DFT results

* HfZrO$_4$ (space group #2), Ge on the Zr site (GeZr), ordered alloy: hybrid DFT (HSE06) distance from the Ge atom to its nearest neighbour, O (charge +2) 1.83 Å, displacement of the Ge atom from the lattice site (charge +2) 0.46 Å, distance from the Ge atom to its nearest neighbour, O (charge 0) 1.86 Å, displacement of the Ge atom from the lattice site (charge 0) 0.21 Å, distance from the Ge atom to its nearest neighbour, O (charge -2) 1.95 Å, displacement of the Ge atom from the lattice site (charge -2) 0.27 Å